Computed values

## h-BN (P63/mmc), Mg on B's site, at the measured lattice, charge 0, spin 1/2, about C1 symmetry
PBEsol on HSE06 geometries results
sum of B atomic spin populations: 0.05 electrons
sum of Mg atomic spin populations: 0.01 electrons
sum of N atomic spin populations: 0.94 electrons

## 3C-SiC (F-43m), B–C defect pair (B(Si)–C(Si)), polytype 3C, defect charge 0, total spin 1/2, point group close to Cs
DD-PBE0 on HSE06 geometries results
sum of B atomic spin populations: 0.03 electrons
sum of C atomic spin populations: 0.91 electrons
sum of Si atomic spin populations: 0.06 electrons

## quartz (SiO2) (P3221), B–Na defect pair (B(Si)–Na(i)), q = +1, S = 1/2, approximately C1 symmetry
HSE06 results
remark: not fully relaxed
sum of B atomic spin populations: 0.00 electrons
sum of Na atomic spin populations: 0.00 electrons
sum of O atomic spin populations: 1.01 electrons
sum of Si atomic spin populations: -0.01 electrons

## magnesium oxide (MgO), B–H defect pair (B(Mg)–H(i)), q = +1, S = 1/2, approximate Cs symmetry
r2SCAN on HSE06 geometries results
remark: this charge is never the stable one
sum of B atomic spin populations: 0.33 electrons
sum of H atomic spin populations: 0.26 electrons
sum of Mg atomic spin populations: 0.03 electrons
sum of O atomic spin populations: 0.37 electrons

## C (Fd-3m), B–Be defect pair (B(C)–Be(C)), q = 0, S = 1/2, approximate Cs symmetry
HSE06 results
remark: probably depends on the cell's size
sum of B atomic spin populations: 0.00 electrons
sum of Be atomic spin populations: 0.09 electrons
sum of C atomic spin populations: 0.91 electrons